With DFT-LDA, we obtain for fluorite-type cobalt disilicide [Fm-3m, cubic] a DOS within ~0.2 eV of EF of 0.351 states/eV per atom and a ⟨vF⟩ of 7.399 10⁵ m/s.
With MS2, we obtain for AlW2C [P63/mmc, hexagonal] a DOS within ~0.2 eV of EF of 0.676 states/eV per atom.